DFT results

Compound & System & Method & Remark & Smallest-magnitude principal value of the ¹¹⁵In hyperfine tensor [MHz] & Principal ¹¹⁵In hyperfine coupling constant of intermediate magnitude [MHz] & Principal ¹¹⁵In hyperfine coupling constant of largest magnitude [MHz] \\
\hline
bixbyite In2O3 & C_O-F_O complex, charge 0, spin 1/2, about C1 symmetry, nucleus: In with 1 C at 2.11 Å and 4 O at 2.14 to 2.28 Å, 2.11 Å from the atom with the most spin & hybrid DFT (HSE06) & this charge is never the stable one; the isotropic part lacks core polarization & -230 & -258 & -261 \\
In1 P1 & B_In-H_i complex, charge 0, spin 1/2, about C3v symmetry, nucleus: In with 4 P at 2.55 to 2.58 Å, 6.67 Å from the atom with the most spin, mean of 3 alike & hybrid DFT (HSE06) & this charge is never the stable one; the isotropic part lacks core polarization & 60.4 & 61.3 & 71.9 \\